Formula	Symmetry	Case	Functional	Remark	Result
Hf2 Se6 Zr1	C2/m	neutral missing Se atom (next to 1 Hf and 2 Zr), 27-atom simulation cell	r²SCAN+D3(BJ)	doubtful: the moment doesn't fit the electron count, so bands are partly filled on this k-mesh	M_tot per cell 1.12 Bohr magnetons; largest single-site spin moment (m_max) 0.274 Bohr magnetons
inverse spinel MgGa2O4	Imma	neutral missing Mg atom, 28-atom simulation cell	DFT (PBEsol)	-	average outward displacement of the defect's nearest neighbors 0.099 Å; maximum change in position of a host atom 0.131 Å
body-centered cubic Ta	-	-	DFT (PBEsol)	-	density of states N(E) averaged over approximately EF ± 0.4 eV 1.274 states/eV per atom
Ga2 Ge2 O7 (001)	C2/c	13.9-Å-thick slab	SCAN	-	VBM depth below vacuum 7.76 eV
epsilon-Ag3Sn	Pmmn	(100) surface, 9.6 Å film	PET-OMat-S (machine-learned potential)	-	surface formation energy 0.53 J/m2
Hf2Ta3Nb3C8	Cm	-	DFT (PBE)	-	density of states N(E) averaged over approximately EF ± 0.4 eV 0.320 states/eV per atom
I4 Tl2 Zn1	P21	-	DFT (PBE)	-	average distance from I to the nearest atom 2.648 Å
CoFe	P-6m2	(11-20) surface, 4.9 Å film	DFT (r2SCAN)	doubtful	density of states N(E) averaged over approximately EF ± 0.2 eV 2.507 states/eV per atom
Ge5 Si1 (100)	I-4m2	4.0-Å-thick slab passivated with hydrogen	DFT (r2SCAN)	-	nucleus-to-nucleus film thickness excluding hydrogen atoms 2.000 Å; minimum pair distance r_min (H atoms omitted) 2.376 Å
Nb2Cr2CN	P4mm	-	DFT (PBEsol)	-	E_f -0.64 eV atom⁻¹
ordered CsPbI0.5Cl1.5Br	Fmmm	-	PBE+D3	-	volume per atom 41.1 A^3/atom
Re2MoO9	Cmmm	neutral Mo-on-Re antisite, 24-atom cell, from the pure elements	DFT (PBE)	doubtful	formation energy -1.29 eV
Al5P3As2	R3m	Ga substituting for Al (site 1 of 5), 1 in 15	DFT (r2SCAN)	-	computed widest band gap in the vicinity of the Fermi level 1.656 eV; computed energy gap between occupied and unoccupied states 1.656 eV
SiGeC2	P4/mmm	(110) surface, 8.5 Å film	DFT (PBEsol)	doubtful: it includes the strain energy of another functional's geometry	surface formation energy 1.05 J/m2
KInTe2	I4/mcm	(101) surface, 5.7 Å film	RPBE+D3	-	VBM depth below vacuum 4.40 eV
B3 Ca4 Li1 N6	Im-3m	-	DFT (r2SCAN)	-	E_f -1.34 eV atom⁻¹